Simulation summary

r²SCAN+rVV10 predicts that the reaction O-H* + HfCp(NMe2)3 → O-Hf(C5H5)(NMe2)2* + HNMe2 (HfCp(NMe2)3 = (cyclopentadienyl)tris(dimethylamido)hafnium) at a full inhibitor layer of butylamine (bound by BuNH2 + OH* → C4H10N* + H2O; 4.2 per nm²), less one molecule per cell, on amorphous HfO2 with 6.7 OH per nm² (1.19 nm² cell) (remark: not checked against measurements; a surface atom is drawn up, over an unknown barrier; one patch of a glass that a learned potential made) has a reaction energy from the separated reactants to the adsorbed products of -0.07 eV.

optB88-vdW//rev-vdW-DF2 gives H2(a) → 2 H(a) over Ru(0001) predosed with I to 5.9 atoms/nm² (1.02 nm² cell) (remark: not checked against measurements) an energy change of the surface reaction, each species adsorbed on its own of -0.19 eV.

rev-vdW-DF2//r²SCAN+rVV10 predicts that the reaction O-H* + Ru(tmm)(CO)3 → O-Ru(CO)3(tmm·H)* (Ru(tmm)(CO)3 = tricarbonyl(trimethylenemethane)ruthenium) at a full inhibitor layer of butyl(dimethylamino)dimethylsilane (bound by SiMe2(nBu)(NMe2) + H* → SiC6H15* + C2H7N; 0.7 per nm²) on methylated amorphous SiO2 (a model of SiOCH), with 2.8 Si-CH3 and 1.4 OH per nm² (1.45 nm² cell) (remark: not checked against measurements; one patch of a glass that a learned potential made; the slab may have a lower form) has a reaction energy from the separated reactants to the adsorbed products of 0.22 eV.

PBE0-D3(BJ) on r²SCAN+rVV10 geometries predicts that the reaction Si-OH + HCl → Si-Cl + H2O of one molecule with one Si-OH bond in amorphous SiO2 with one OH group per six Si atoms (Si36O75H6 model) (at one 1.62 Å bond picked as typical, with the attacked Si bonded to 4 O, and the leaving O to 1 H and 1 Si at an angle of 122° to the bond) (remark: the same calculation in r2SCAN+rVV10 missed its lab check on reaction energies; the glass is a bond-switching model) has an overall reaction energy from the separated molecule and glass to the reacted glass and gaseous by-product (negative if exothermic) of 0.28 eV.

r²SCAN+rVV10//rev-vdW-DF2 gives the reaction NH2* + O* → NH* + OH* on Mo(110) (remark: not checked against measurements) an energy change of the surface reaction, each species adsorbed on its own of 0.14 eV.

optB88-vdW//rev-vdW-DF2 predicts that the reaction SiI2CH2CHCH2* → SiICH2CHCH2* + I* on Si-terminated MnP-type RhSi(011) (axes b < a < c) (remark: not checked against measurements) has an energy change of the surface reaction, each species adsorbed on its own of -0.36 eV.

optB88-vdW//r²SCAN+rVV10 predicts that the reaction HfCp(NMe2)3 → C11H22HfN3* + H* (by C-H scission; HfCp(NMe2)3 = (cyclopentadienyl)tris(dimethylamido)hafnium) at a full inhibitor layer of pyrrole (bound by pyrrole → C4H4N* + ½ H2; 4.7 per nm²), less one molecule per cell, on clean (110) surface of tungsten (1.48 nm² cell) (remark: not checked against measurements; a product has no bond to the surface, and might desorb) has a reaction energy from the separated reactants to the adsorbed products of -0.52 eV.

r²SCAN+rVV10//rev-vdW-DF2 gives *SiCl3N(CH3)2 → *SiCl2N(CH3)2 + *Cl on NbSi2(10-12) (Si-terminated) (remark: not checked against measurements) an energy change of the surface reaction, each species adsorbed on its own of -1.59 eV.

rev-vdW-DF2//r²SCAN+rVV10 predicts that the reaction BH3(g) → BH2* + H* (dissociative adsorption) at two top atoms that surface each other across a trough (bare Si and bare Si) on otherwise H-covered Si(110) (1.25 nm² cell) (remark: not checked against measurements) has an E(product) − E(separated reactants) of -2.23 eV.

r²SCAN on r²SCAN+rVV10 geometries gives the reaction Mg-O + H2O → Mg-OH + H-O of one molecule with one Mg-O bond in a-MgSiO3 (at one 1.99 Å bond picked as typical, with the attacked Mg bonded to 5 O, and the leaving O to 1 Si and 2 Mg at angles of 121° and 145° to the bond) (remark: the same calculation in r2SCAN+rVV10 missed its lab check on reaction energies; a learned potential made the glass; other bonds change too; the search is unsure in glasses with a metal; the attacked bond doesn't fully break; the product is barely a minimum) a ΔrE relative to the infinitely separated molecule and glass, negative if exoergic of 0.67 eV.

r²SCAN+rVV10//rev-vdW-DF2 predicts that the dissociation of adsorbed H2O into adsorbed OH and H on Mo/N-terminated β-Mo2N(001) (remark: not checked against measurements) has an energy change of the surface reaction, each species adsorbed on its own of -0.67 eV.

optB88-vdW//rev-vdW-DF2 predicts that *SiCl3CH3 → *SiCl2CH3 + *Cl on NiSi2(111) (Si-terminated) (remark: not checked against measurements) has an energy change of the surface reaction, each species adsorbed on its own of -0.91 eV.

HSE06-D3(BJ)//r²SCAN+rVV10 gives the reaction O-[C6H11]* + MoCl5 → O-MoCl4* + [C6H11]Cl at a full inhibitor layer of 3-hexyne (bound by hexyne + H* → C6H11*; 2.7 per nm²), less one molecule per cell, on amorphous TiO2 with 4.1 OH per nm² (1.46 nm² cell) (remark: not checked against measurements; one patch of a glass that a learned potential made; the separated products may be too high) a reaction energy from the separated reactants to the separated products of -0.77 eV.

rev-vdW-DF2 gives the HF(a) → F(a) + H(a) dissociation step on the Cu(111) facet (remark: not checked against measurements) an energy change of the surface reaction, each species adsorbed on its own of -0.23 eV.

optB88-vdW//r²SCAN+rVV10 gives the reaction Ru(cymene)(chd) → Ru(cymene)* + chd* (with further changes of bonds; Ru(cymene)(chd) = (1,3-cyclohexadiene)(p-cymene)ruthenium) on bare C54-TiSi2(001) (1.57 nm² cell) (remark: not checked against measurements; the slab has a lower form) a reaction energy from the separated reactants to the adsorbed products of -3.85 eV.

RPBE//rev-vdW-DF2 gives the reaction Ta((CH3)3CN)(N(CH3)2)3* → Ta(CH3C(CH2)(CH3)N)(N(CH3)2)3* + H* on Al-terminated Al3Ta(110) (remark: this method puts whole depositions too far uphill) an energy change of the surface reaction, each species adsorbed on its own of 0.24 eV.

RPBE//rev-vdW-DF2 gives the P2(a) → 2 P(a) step on a Mo3Si(110) slab with Si termination (remark: not checked against measurements; a bond is so stretched that an adsorbate may be little more than its pieces) an energy change of the surface reaction, each species adsorbed on its own of -0.25 eV.

RPBE//rev-vdW-DF2 gives the reaction Al(CH3)Cl* → AlCl* + CH3* on Co(0001) (remark: this method puts whole depositions too far uphill) an energy change of the surface reaction, each species adsorbed on its own of -0.03 eV.

rev-vdW-DF2 predicts that the reaction SiH4* → SiH3* + H* on Mo/Si-terminated tetragonal MoSi2(110) (remark: not checked against measurements) has an energy change of the surface reaction, each species adsorbed on its own of 0.03 eV.

RPBE//rev-vdW-DF2 gives the reaction Al(CH3)(Cp)* → Al(CH3)* + (Cp)* on Al/Co-terminated CoAl(110) (remark: this method puts whole depositions too far uphill) an energy change of the surface reaction, each species adsorbed on its own of 0.01 eV.

rev-vdW-DF2 predicts that *AlHCl2 → *AlCl2 + *H on RuAl(100) (Al-terminated) (remark: this method puts whole depositions too far uphill) has an energy change of the surface reaction, each species adsorbed on its own of 0.90 eV.

RPBE//rev-vdW-DF2 predicts that Ni(TMEDA)Cl2* conversion to Ni(TMEDA)Cl* by reaction with AlH(CH3)2* (by-product AlH(CH3)2Cl*) on the Al/Ni-terminated NiAl(110) slab (tmeda: tetramethylethylenediamine) (remark: this method puts whole depositions too far uphill) has an energy change of the surface reaction, each species adsorbed on its own of -0.43 eV.

r²SCAN+rVV10//rev-vdW-DF2 gives CHOH* dissociation to HCO* + H* at the (111) surface of rhodium (remark: not checked against measurements; the slab's lower magnetic state isn't used) an energy change of the surface reaction, each species adsorbed on its own of -0.63 eV.

rev-vdW-DF2 predicts that *MoOBr2 → *MoBr2 + *O on Mo5Si3(110) (Si-terminated) (remark: this method puts whole depositions too far uphill) has an energy change of the surface reaction, each species adsorbed on its own of -0.73 eV.